Simulation summary

NiSi64 (P-43m), (100) surface, ending in 8 Si over 8 Si, 8 Si, 8 Si, 8 Si, 8 Si and NiSi8, from the bulk band edges by r2SCAN -> ionization energy 5.48 eV
SrZn2As2 (P-3m1), (10-11) face, terminated by Zn over As, from the bulk band edges by r2SCAN -> ionization energy 3.73 eV
Ba2InGaO5 (Imma), (130) surface, ending in half a plane of Ga over O, from the bulk band edges by r2SCAN -> ionization energy 4.51 eV
Sr2Cu2ZnO2S2 (I4/mmm), (103) surface, ending in ZnO over Sr, from the bulk band edges by r2SCAN -> ionization energy 3.66 eV
ordered Hf0.5Zr0.5O2 (P4/nbm), (111) face, terminated by O over 2 O, from the bulk band edges by HSE06 -> ionization energy 8.25 eV
ordered ZnSe0.5S0.5 (P-4m2), (100) face, terminated by ZnSe over ZnS, from the bulk band edges by HSE06 -> ionization energy 6.51 eV
wurtzite-derived Zn3MoN4, (001) face, terminated by 3 N over Zn3Mo, from the bulk band edges by HSE06 -> ionization energy 7.05 eV
KCdZn2(BO3)2F (P-31c), (11-20) face, terminated by O over O, from the bulk band edges by HSE06 -> ionization energy 7.69 eV
CsB3O5 (P212121), (001) face, terminated by half a plane of O over B, half a plane of O, O, Cs, B, B, O, O, O, O, B, B, Cs, O, 2 O, B, B, 2 O and O, from the bulk band edges by r2SCAN -> ionization energy 7.74 eV
Ca2Zr3O8 (C2/m), (100) surface, ending in Ca over 2 O, from the bulk band edges by r2SCAN -> ionization energy 4.64 eV
SbS2 (C2/m), (001) face, terminated by S over Sb, from the bulk band edges by HSE06 -> ionization energy 5.43 eV
Ba2La2Co4O11 (Pmmm), (011) face, terminated by half a plane of O over O, from the bulk band edges by HSE06 -> ionization energy 6.16 eV
Hg2GeO4 (Fddd), (111) face, terminated by Hg over O, from the bulk band edges by r2SCAN -> ionization energy 7.04 eV
ordered CuGa0.5Al0.5SeS (C2), (110) face, terminated by Cu over S, Cu, Se and Ga, from the bulk band edges by r2SCAN -> ionization energy 5.29 eV
IrGa3 (P42/mnm), (100) face, terminated by half a plane of Ga over 2 Ga and Ir, from the bulk band edges by r2SCAN -> ionization energy 4.42 eV
SrCuScTe2S (Cmcm), (011) surface, ending in Cu over Te, from the bulk band edges by r2SCAN -> ionization energy 4.97 eV
AgBiF4 (I41/amd), (112) face, terminated by F over F and AgBi, from the bulk band edges by HSE06 -> ionization energy 7.58 eV
In4As3P (P-43m), (100) surface, ending in half a plane of As over 2 In, from the bulk band edges by r2SCAN+rVV10 -> ionization energy 5.17 eV
WSi2O6 (C2/c), (100) face, terminated by O over W, from the bulk band edges by HSE06 -> ionization energy 5.40 eV
HgBeTe2 (I-42d), (102) face, terminated by Te over Hg2Be2Te2, from the bulk band edges by HSE06 -> ionization energy 5.51 eV
ordered Hf0.75Ti0.25O2 (I-42m), (101) face, terminated by O over Hf, from the bulk band edges by r2SCAN -> ionization energy 6.39 eV
CaGa2S4 (Fddd), (001) face, terminated by half a plane of Ca over S, Ga2S2, S and Ca, from the bulk band edges by HSE06 -> ionization energy 5.47 eV
C6H2Cl3OTl (C2/c), (10-1) face, terminated by H over Cl, from the bulk band edges by HSE06 -> ionization energy 5.54 eV
HfVO4 (C2/m), (010) face, terminated by HfVO4 over HfVO4, from the bulk band edges by r2SCAN+U -> ionization energy 5.59 eV
BaAl2O4 (P6322), (0001) surface, ending in BaO over Al, from the bulk band edges by HSE06 -> ionization energy 6.11 eV
La2O2Te (I4/mmm), (101) surface, ending in La over O, from the bulk band edges by HSE06 -> ionization energy 3.04 eV
ordered ZnTe0.2Se0.8 (I-4m2), (001) face, terminated by half a plane of Zn over Se, Zn, Se, Zn and Te, from the bulk band edges by HSE06 -> ionization energy 5.65 eV
ilmenite NiTiO3 (R-3), (10-14) surface, ending in O over 2 O, from the bulk band edges by HSE06 -> ionization energy 7.83 eV
CrAsO4 (Imma), (100) face, terminated by 2 O (out of 3 O) over 2 O, Cr2As2, 2 O, 3 O and CrAsO2, from the bulk band edges by r2SCAN+U -> ionization energy 7.49 eV
LaYSe3 (Pnma), (100) face, terminated by Se over Se and La, from the bulk band edges by HSE06 -> ionization energy 6.31 eV
Zn2Te3O8 (C2/c), (001) surface, ending in O over Te, from the bulk band edges by r2SCAN -> ionization energy 6.13 eV
KAuS5 (Ibam), (110) face, terminated by 2 S over half a plane of K and S, from the bulk band edges by r2SCAN -> ionization energy 5.15 eV